Calculated properties

magnesium oxide (MgO) (Fm3̄m), pure shear stress on the (110) plane in the [11̄0] direction by r2SCAN → true shear stress (at 1.4% shear strain) 1.55 GPa, true shear stress (at 3.5% shear strain) 3.84 GPa, true shear stress (at 7% shear strain) 7.40 GPa, true shear stress (at 10.5% shear strain) 10.4 GPa, true shear stress (at 14% shear strain) 12.8 GPa
fluorite-type cobalt disilicide (Fm3̄m), O hopping between interstitial positions, path: the lowest for long-range travel by PBEsol (remark: not checked against measurements) → migration barrier at a hydrostatic volume change of -1.5% 0.883 eV, migration barrier at a hydrostatic volume change of +1.5% 0.887 eV, migration barrier at -2% biaxial strain in the (001) plane in the most favourable orientation 1.001 eV, migration barrier at +2% biaxial strain in the (001) plane in the most favourable orientation 0.930 eV, migration barrier at -1% strain under uniaxial stress along [100] in the most favourable orientation 0.909 eV, migration barrier at +1% strain under uniaxial stress along [100] in the most favourable orientation 0.930 eV
aqueous conversion of [CeF2(OH)(H2O)2] (distorted trigonal bipyramidal, doublet) to [CeF2(OH)(H2O)3] (octahedral, doublet), H₂O(l) used to balance the equation by PBE0-D3(BJ)/SMD//B3LYP-D4 with no outer waters (remark: not checked against measurements) → standard Gibbs energy change at 25 °C 7.9 kJ/mol
rock salt GaN with Ca on 16.7% of the cation sites and Zr on 16.7% of the cation sites, stress-free, one quasi-random Ga32Ca8Zr8N48 cell by r2SCAN+rVV10 (remark: this method missed its lab check) → energy relative to the wurtzite phase 367.3 meV per formula unit